According to r2SCAN+rVV10, Cu4Ag2GaSn [Amm2] (+2% biaxial strain in the (010) plane, other dimensions held) has an electronic density of states near the Fermi level (within about 0.2 eV) of 0.264 states/eV per atom. At the optB88-vdW level, rocksalt ZrN [No. 225] shows an electronic density of states near the Fermi level (within about 0.2 eV) of 0.339 states/eV per atom and an average v_F of 10.11 10⁵ m/s. At the AM05+SOC level, Sb2S2Te [I4/mmm] (remark: doubtful) shows an electronic density of states near the Fermi level (within about 0.2 eV) of 0.154 states/eV per atom. According to rev-vdW-DF2, PtW2Se2Te4 [No. 156] (in the Cr2PtSe2Te4 lattice) (remark: doubtful) has an electronic density of states near the Fermi level (within about 0.2 eV) of 0.390 states/eV per atom.